Calculated properties

Crystal & Symmetry & Case & Method & Result \\
\hline
In5Bi3 & I4/mcm & no spin & r2SCAN+rVV10 & modulus of rigidity 7.7 GPa; modulus of elasticity in tension 21.9 GPa \\
SrSc$_{2}$S$_{4}$ & Pnma & - & phonons at Γ and the response to a field (r2SCAN+rVV10) & static dielectric constant ε$_{s}$ (AMSET input) 16.4; effective phonon energy for polar optical scattering 43 meV \\
Zr$_{3}$ON & C2/m & - & r2SCAN & ΔE$_{f}$ -1.9 eV per atom \\
NaPbF$_{3}$ & R3c & - & r2SCAN & ρ 6.04 g/cm^3; formation energy ΔE$_{cp}$ relative to the most competing phases 19 meV per atom; cohesive energy per atom 4.00 eV per atom \\